According to HSE06-D3(BJ)//r²SCAN+rVV10, the reaction O-Zr(NEtMe)3* + H → O-Zr(NEtMe)2(NMeCHMe)* + H2 (hydrogen abstraction by a radical; following O-H* + Zr(NEtMe)4 → O-Zr(NEtMe)3* + HNEtMe; the grafted Zr is bonded to one O and one OH of the surface) on α-cristobalite SiO2(101) with 4.9 single silanols per nm² (1.63 nm² cell) (remark: not checked against measurements; the saddle may be that of another motion) has an E_act (adsorbed reactants → TS) of -0.05 eV, a ΔE_TS (vs. separated reactants) of 0.00 eV, a reverse activation energy relative to the adsorbed products of 0.68 eV and an overall E_a (max. rise from any state to a later state, incl. desorption) of 0.05 eV. At the rev-vdW-DF2//r²SCAN+rVV10 level, the etch step (*Ge)SiH2F + HF(g) + H2O(g) → *GeH + H2O(g) + SiH2F2(g) (HF breaking the last Si-Ge back bond, with H2O as the proton's relay) on Ge(111), with one H on each top Ge atom (1.25 nm² cell) (remark: r2SCAN+rVV10 missed its lab check on barriers) shows an E_act (adsorbed reactants → TS) of 0.63 eV, a ΔE_TS vs. isolated reactants of -0.08 eV and a reverse activation energy relative to the adsorbed products of 1.33 eV. According to HSE06-D3(BJ)//r²SCAN+rVV10 with a CCSD(T) cluster correction, the etch step (*Si)2(*SiH)Si• + SF4(g) → (*Si)2(*SiH)SiF + SF3(g) (the dangling bond taking F from SF4) on Si(100)-(2×1), with one H on each dimer atom (1.18 nm² cell) (remark: this method missed its lab check on barriers; semilocal DFT tends to lower or remove radicals' barriers) has an E_act (adsorbed reactants → TS) of 0.59 eV and a ΔE_TS vs. isolated reactants of 0.32 eV.